[r2SCAN+rVV10] (H2S)(As4S4) (P-1, no. 2), no spin: mean atomic volume = 22.8 A^3/atom
[r2SCAN meta-GGA] TiTa2S6 (P63/mcm, no. 193): mean atomic volume = 20.5 A^3/atom
[r2SCAN meta-GGA] TiAl8C7 (R-3m, no. 166): mean atomic volume = 11.3 A^3/atom
[r2SCAN meta-GGA] Li3Sn7Te10 (P4/mmm, no. 123): mean atomic volume = 29.8 A^3/atom